formula, case, theory, remark, "infrared intensity I_⊥ (per cell, field perpendicular to the surface plane) [km/mol]"
low-cristobalite SiO2(101) (single-silanol coverage: 4.9 nm⁻²), "band of the bend of OH bonded to Si (mixed with the Si-O stretch of OH bonded to Si; 2 modes per cell) at the reacting site after the step O-H* + SiH3(NiPr2) → O-SiH3* + HNiPr2, 1.6 nm² supercell", rev-vdW-DF2, not checked against measurements; another conformer than in r2SCAN+rVV10; the product may have lower forms, 140
(2×1)-reconstructed Ge(100) surface with each dimer capped by one SH and one H and all SH on the same side of the row, "band of the bend of SH bonded to Ge (3 modes per cell) at the reacting site before the step S-H* + Hf(NMe2)4 → S-Hf(NMe2)3* + HNMe2, 1.3 nm² supercell", DFT (PBEsol), not checked against measurements, 3.5
clean Si(111)-2×2 with adatoms, "band of the antisymmetric deformation of CH3 bonded to Si (2 modes per cell) at the reacting site after the step SiH3CH3(g) → SiH2CH3* + H* (at an adatom and the nearest rest atom (bare Si and bare Si)), 1.5 nm² cell", rev-vdW-DF2, not checked against measurements; the product may have lower forms, 0.0
hydroxylated α-Al2O3(0001) surface with 15.3 bridging OH groups per nm², "band of the Al-O stretch of OH bonded to two Al and Mo (mixed with the Al-O stretch of O bonded to two Al and Mo; one mode per cell) at the reacting site after the step O-H* + O-MoF5* → (O)2MoF4* + HF (earlier: MoF6 binds at O-H and loses F as HF), 1.4 nm² supercell", DFT (PBEsol), "not checked against measurements; the product may have lower forms; less sure, as it couples to atoms that were held", 8.5
"NH2/NH-terminated β-Si3N4(10-10) (4.5 NH2 nm⁻², 4.5 NH nm⁻²)", "band of the Si-N stretch of NH2 bonded to Si (mixed with the motion of the slab's own bonds; 6 modes per cell) at the reacting site before the step N-H* + HfCl4 → N-HfCl3* + HCl, 1.3 nm² supercell", DFT (PBEsol), not checked against measurements, 200
clean (110) surface of molybdenum, "band of the antisymmetric Mo-O stretch of O bonded to three Mo (the higher in wavenumber of 2 such; one mode per cell) at the reacting site after the step OH* → O* + H* (earlier: OH is adsorbed alone), 1.1 nm² supercell", rev-vdW-DF2, not checked against measurements; the product may have lower forms, 0.0
amorphous InGaZnO4 with 6.9 OH per nm², "band of the Ti-O stretch of O bonded to Ga and Ti (one mode per cell) at the reacting site after the step O-H* + TiCl4 → O-TiCl3* + HCl, 1.2 nm² cell", rev-vdW-DF2, "not checked against measurements; one small patch, and a learned potential made the glass; the product may have lower forms", 83
clean (0001) surface of ruthenium, "band of the rock of CH3 bonded to C (mixed with the C-C stretch of CH3 bonded to C; the 3rd highest in wavenumber of 5 such; 4 modes per cell) at the reacting site after the step SiH3(NiPr2) → SiH3* + NiPr2*, 1.0 nm² supercell", DFT (PBEsol), not checked against measurements; the product may have lower forms, 1.4
bare Cu(111), "band of the skeletal bend at C bonded to Mo and O (mixed with the skeletal bend at Mo bonded to five C and four Cu; the 3rd highest in wavenumber of 3 such; 3 modes per cell) at the reacting site after the step Mo(CO)6 → Mo(CO)5* + CO*, 0.9 nm² cell", rev-vdW-DF2, not checked against measurements; the product may have lower forms, 0.0
hydroxylated (001)-oriented monoclinic HfO2 surface with 7.6 × 10¹⁴ bridging OH/cm², "band of the antisymmetric Si-C stretch of CH3 bonded to Si (mixed with the rock of CH3 bonded to Si; 2 modes per cell) at the reacting site after the step O-H* + SiMe3(NMe2) → O-SiMe3* + HNMe2, 1.1 nm² supercell", rev-vdW-DF2, not checked against measurements; the product may have lower forms, 0.4
clean (110) surface of tungsten, "band of the C-H stretch of CH bonded to two C and three W (one mode per cell) at the reacting site after the step RuCp2 → Ru(C5H5)* + C5H5*, 1.1 nm² supercell", DFT (PBEsol), not checked against measurements; the product may have lower forms, 0.2
bare InAs(110), "band of the C-H stretch of CH3 bonded to N (the lower in wavenumber of 2 such; one mode per cell) at the reacting site after the step SiMe3(NMe2) → SiMe3* + NMe2*, 1.6 nm² cell", r2SCAN+rVV10, not checked against measurements; the product may have lower forms, 13
clean (111) surface of rhodium, "band of the symmetric Rh-N stretch of N bonded to two C and two Rh (mixed with the motion of the slab's own bonds; one mode per cell) at the reacting site after the step SiMe3(NMe2) → SiMe3* + NMe2*, 1.0 nm² supercell", r2SCAN+rVV10, not checked against measurements; the product may have lower forms, 3.9
diamond C(111):H surface (one H per top-layer C), "band of the rock of CH3 bonded to N (mixed with the antisymmetric Hf-N stretch of N bonded to two C and Hf; the 4th highest in wavenumber of 4 such; 3 modes per cell) at the reacting site after the step C-H* + Hf(NMe2)4 → C-Hf(NMe2)3* + HNMe2, 0.9 nm² supercell", rev-vdW-DF2, not checked against measurements; the product may have lower forms, 2.7